Simulation summary

| compound | symmetry | theory | mean interatomic distance between tungsten and its 12 nearest neighbouring atoms [Å] |
|---|---|---|---|
| triclinic TiWMo2Al12 | No. 2 | PBE | 2.803 |